Calculated properties

When V_O–F complex near the a-ZrO2/a-Al2O3 interface (0.1 Å into the amorphous Al2O3 from interface 1) is calculated with hybrid DFT (HSE06) (remark: one site in one model), the total spin moment in charge state +1 is 0.00 Bohr magnetons, the closest-neighbor bond length of the F atom, to Al, charge state +1 is 1.827 Å and the atomic charge of F in the intrinsic atomic orbital basis, charge state +1 is -0.52 e. We ran PBE0-D3(BJ)/SMD//B3LYP-D4 with no outer waters and a literature proton hydration energy on the aqueous equilibrium [Ce(C4H5O6)(H2O)6]²⁺ ⇌ [Ce(C4H4O6)(H2O)6]⁺ + H⁺ (ligand, in any protonation state: L-tartrate) (remark: the same calculation in ωB97M-V/SMD missed its lab check; the method's mean absolute error on like measurements is 4.1 log units) and found that its acid ionization constant (pK_a) at 25 °C is 1.2. We ran HISS on amorphous indium gallium zinc oxide (In:Ga:Zn = 3:1:1 in atomic ratio) with interstitial oxygen (at a site where it rests at charge 0 as a peroxide ion, with O bonded to Zn at 2.00 Å, In at 2.19 Å, In at 2.21 Å, and O bonded to In at 2.33 Å, In at 2.42 Å, Zn at 2.50 Å, In at 2.55 Å) (remark: a learned potential made the glass; not checked against measurements, and a related check on crystals missed; a single hole may be bound too weakly; one site in one model; includes a lasting rearrangement of the glass) and found that its effective U parameter (correlation energy) is -0.13 eV. When platinum at the Σ7 (21-30)[0001] symmetric tilt grain boundary in hcp ruthenium (substituting on the most compressed Ru site, one solute atom per 0.61 nm²) is calculated with DFT (r2SCAN) (remark: this method missed its lab check), the E_seg vs. substitutional solute in bulk Ru (E_seg < 0: segregation favored) is 0.11 eV. We ran BEEF-vdW on rescaled rev-vdW-DF2 geometries on migration of the F atom from a deeper site toward the Si-terminated (021) surface of ZrSi2 (axes c < a < b, 1.6 F atoms/nm², from its most stable site up to 2.58 Å deep to that on the surface) (remark: not checked against measurements) and found that its ZPE-uncorrected overall barrier is 0.31 eV. We ran rev-vdW-DF2 on r2SCAN+rVV10 geometries on one He atom in amorphous phase of GeO2 (at one cell's lowest site, centred 2.9 Å from the nearest atom of the undisturbed glass, closest contact He to O 2.93 Å) (remark: not checked against measurements; a learned potential made the glass) and found that its energy of solution from the gas phase (negative if energetically favourable) is -0.05 eV. When the manganese interstitial (Mn_i) in zircon-type ZrSiO4 is calculated with DD-RSH-CAM (remark: a lower state may be missing; this method missed its lab check), the most positive stable charge is 4 e. We ran DFT (r2SCAN) on a Zn atom (neighbours O at 1.94, 1.96 and 2.22 Å; H at 1.60 Å; nearest metal In at 2.79 Å; 1.6 Å from the defect) at an O vacancy with one H 2.9 Å away (charge -1; as H on metal; the missing O was bonded to 3 In and 1 Zn; the metals nearest to the vacant site are In at 1.9 Å, In at 2.1 Å, Zn at 2.2 Å, In at 2.2 Å and In at 3.6 Å) in a-In–Ga–Zn–O with cation ratio In:Ga:Zn = 4:1:1 (remark: not checked against measurements; a learned potential made the glass; it may ionize in a larger cell; metals trap two of the electrons, and in HSE06 such forms are almost never as stable as charge +1; without the cell's charged background, about 0.2 eV higher per unit of positive charge; with the core hole its sign may differ) and found that its initial-state ΔBE(Zn 1s) vs. the Zn mean in the defect-free film is 0.65 eV and its ΔEB(Zn 1s, initial state) with respect to the same site in the defect-free cell is 0.13 eV. We ran rev-vdW-DF2 on IrCl* dissociation to Ir* and Cl* on Ir(111) at a preadsorbed N coverage of 3.9 nm⁻² (1.03 nm² cell) (remark: this method missed its lab check on clean surfaces' barriers) and found that its activation energy from the adsorbed reactant is 1.39 eV, its reverse activation energy relative to the separately adsorbed products is 0.37 eV and its transition-state destabilization relative to the clean surface, both energies referenced to the gas (positive = less stable) is 0.84 eV. We ran transition-state theory on r2SCAN+rVV10 on an In monomer on Re(0001) (remark: this method missed its lab check on barriers; only a scale, as the barrier is under 3 kT) and found that its k_hop per path along the easiest direction (T = 250 °C) is 1.2e+11 s⁻¹ and its k_hop per path along the easiest direction (T = 400 °C) is 2.1e+11 s⁻¹. When B_i migration along the (131) twin boundary of C54-phase TiSi2 (with a the shortest axis and c the longest) is calculated with DFT (r2SCAN) (remark: not checked against measurements), the E_segr vs the same defect in bulk TiSi2 (<0 = bound) is -0.32 eV. We ran PBE0-D3(BJ)//ωB97X-D3(BJ) on the gas-phase dissociative electron attachment e⁻ + BMe2(dmae) → BMe(dmae)⁻ (rearranged) + CH3 (dmae: 2-dimethylaminoethoxo) (remark: not checked against measurements) and found that its thermochemical reaction threshold ΔE(0 K) is 4.35 eV.